{"compound": "a-InGaZnO₄", "system": "Ga atom (bonded to 5 O; 3.39 Å from the defect) at interstitial H (charge -1; as H on metal; nearest metals Ga at 1.7 Å, Zn at 1.7 Å, Ga at 3.0 Å, In at 3.3 Å and Ga at 3.4 Å)", "method": "HSE06 on r²SCAN geometries", "remark": "such values missed their lab check; a learned potential made the glass; the structure isn't a minimum in HSE06; usually not the lowest form at this charge", "⁷¹Ga quadrupole coupling C_Q (eQV_zz/h) [MHz]": 25.8}
{"compound": "a-Ga₂O₃", "system": "Ga atom (bonded to 4 O; to 5 O without the defect; 2.23 Å from the defect) at an O vacancy holding one H (charge +1; as H on metal; the missing O was bonded to 4 Ga; nearest metals Ga at 1.8 Å, Ga at 2.1 Å, Ga at 2.2 Å, Ga at 2.3 Å and Ga at 3.4 Å)", "method": "HSE06 on r²SCAN geometries", "remark": "such values missed their lab check; a learned potential made the glass", "⁷¹Ga quadrupole coupling C_Q (eQV_zz/h) [MHz]": -17.6}
{"compound": "In-Ga-O in the amorphous phase (In:Ga at. ratio 1:5)", "system": "Ga atom (bonded to 5 O at 1.87 to 1.95 Å), defect-free, melt-quenched sample 2", "method": "r²SCAN with semicore states", "remark": "such values missed their lab check; a learned potential made the glass", "⁷¹Ga quadrupole coupling C_Q (eQV_zz/h) [MHz]": 8.2}
{"compound": "In-Ga-O in the amorphous phase (In:Ga at. ratio 1:1)", "system": "Ga atom (bonded to 4 O; 3.94 Å from the defect) at an O vacancy (charge 0; the missing O was bonded to 1 In and 2 Ga; nearest metals Ga at 1.5 Å, Ga at 1.6 Å, In at 2.3 Å, In at 3.5 Å and Ga at 3.6 Å)", "method": "LAK on r²SCAN geometries", "remark": "such values missed their lab check; a learned potential made the glass; includes a lasting rearrangement of the glass; the sign means little, as η is near 1", "⁷¹Ga quadrupole coupling C_Q (eQV_zz/h) [MHz]": 6.8}